Calculated properties

Compound, Symmetry, Case, Method, Remark, Result, experimental value
Ga2O6SbSc, Pcc2, -, HSEsol+SOC, -, calculated energy band gap 3.4 eV, -
AlAsGaIn2P3, Cm, -1% biaxial strain in the (010) plane, PBEsol, doubtful, mean high-frequency relative permittivity 10.80; long-wavelength refractive index n_∞ averaged over polarisation directions 3.287, -
Cu3Au-type HfPt3, -, -, BEEF-vdW, without LO-TO splitting, ω_max(Γ) 158 cm^-1, -
AsInO4, I41/a, -, HSE06, -, calculated energy band gap 3.5 eV, -
Cd2Mg2SSe3, P3m1, +2% biaxial strain in the (11-20) plane, PBEsol, -, lowest q = 0 optical phonon frequency ν_opt (minus sign if imaginary) 31.43 cm^-1, -
TiZnZr2, P4/mmm, -, r2SCAN, -, D_calc 6.286 g/cm3; average nearest-neighbor distance 2.942 Å; lattice constant a 3.171 Å; cell parameter along the c axis 7.770 Å; mean Zn-site bond distance (CN = 12) 3.001 Å, -
Cs3H4KPt2, P-4m2, on the lattice of KRb3Pt2H4, r2SCAN, -, average nearest-neighbor distance 2.141 Å; mean Cs-site bond distance (CN = 4) 2.882 Å, -
AsInSeZn, R3m, "+1% biaxial strain in the (0001) plane, other dimensions held", PBEsol+D3, -, strain energy 2.322 meV per atom; average in-plane stress (tensile positive) 1.402 GPa, -
Mg3Hf4Zr2, P-1, at 4 GPa, PBEsol, -, lowest q = 0 optical phonon frequency ν_opt (minus sign if imaginary) 79.66 cm^-1, -
Au2Ni, I4/mmm, -, EAM (force field), -, stiffness matrix element C44 59.35 GPa; Poisson's ratio from the Hill-averaged bulk and shear moduli 0.391; longitudinal wave speed c_L in a polycrystal 3.487 km/s; polycrystalline transverse sound velocity 1.478 km/s; Debye characteristic temperature from elastic data 201.4 K, -
AlIn2N4Sc, Pmm2, -, r2SCAN+D3(BJ)-ATM, without LO-TO splitting, ω_max(Γ) 661 cm^-1, -
CsNaLi2Se2, P4mm, -, mBEEF, -, ΔE_f -1.3 eV/atom, -
wurtzite OZn, P63mc, +0.5% uniaxial strain along [1-100], r2SCAN, -, calculated energy band gap 1.2 eV, "unstrained OZn (wurtzite, P63mc): band gap 3.37 eV"
Ag2ZnSnS4, Pc, -, PBEsol+D3(BJ), -, effective mass of electrons 0.12 m_0, -
AlIn6N6Sb, R3m, -, HSE06, -, calculated energy band gap 0.0 eV, -
HfSSe, Pmn21, -, HSE06+D3(BJ), -, calculated minimum direct band gap 1.584 eV, -
AsAuBa2, R-3m, -, PET-OMAD-S (machine-learned potential), -, V/N 36 Å^3/atom, -
Al2As2Ga3Sb3, R3m, -, HSE06, -, V/N 26 Å^3/atom, -
F6RbScSn, P1, -, r2SCAN, doubtful, static ε_r 12, -
BiKSe2, R3m, -, PBEsol, -, ΔE_f -0.8 eV/atom, -
In3Al4P3As4, R3m, -, PBEsol, -, bulk elastic modulus 69 GPa, -
HfRh9V2, P-3m1, +0.8% biaxial strain in the (0001) plane, r2SCAN, -, density of electronic states g(E) within roughly 0.4 eV on either side of the Fermi level 0.690 states/eV per atom; strain energy 3.152 meV per atom; average in-plane stress (tensile positive) 4.417 GPa, -
GaMgRu, I4mm, -, r2SCAN, -, V/N 15 Å^3/atom, -
AlMg5Pd, P4/mmm, -, SG4, -, density of electronic states g(E) within roughly 0.2 eV on either side of the Fermi level 0.334 states/eV per atom, -